According to HSE06 on r²SCAN geometries, the Sb primary knock-on atom (PKA) in GaSb in #216 (E_PKA = 11.9 eV, one run, T = 0 K, 144 atoms, CN = 4 (Ga), initial velocity along [0.32 -0.48 1], 26° off the PKA→bonded neighbor vector, impact parameter b = 1.2 Å to Ga 2.4 Å ahead) (remark: not checked against measurements) has a stored energy of the relaxed damage of 4.66 eV. According to HSE06 on r²SCAN geometries, the Si primary knock-on atom (PKA) in GeSi in #216 (E_PKA = 29.7 eV, one run, T = 0 K, 144 atoms, CN = 4 (Ge), initial velocity along [-1 0.15 0.55], 46° off the PKA→bonded neighbor vector, impact parameter b = 1.1 Å to Ge 4.5 Å ahead) (remark: not checked against measurements) has a stored energy of the relaxed damage of 2.97 eV.